We ran r2SCAN+rVV10 on (Ga, V) co-doped rutile TiO2 with 1 Ga and 1 V on Ti sites in 16 formula units (most stable ordering identified (Cm), optimized at zero stress) (remark: not checked against measurements) and found that its average Ti bond length is 1.947 Å, its minimum bond length around Ti is 1.845 Å, its ECN of Ti is 5.8, its largest deviation of Ti from its ideal lattice site is 0.14 Å, its average V bond length is 1.820 Å and its minimum bond length around V is 1.743 Å.
We ran r2SCAN+rVV10 on the anatase polymorph of TiO2 with 1 Sc and 1 Sb incorporated substitutionally at Ti sites for every 16 formula units (Pm-symmetry configuration, lowest in energy of those found, stress σ = 0) (remark: not checked against measurements) and found that its average Ti bond length is 1.947 Å, its ECN of Ti is 5.9, its average Sb bond length is 1.964 Å, its ECN of Sb is 6, its average Sc bond length is 2.055 Å and its ECN of Sc is 5.9.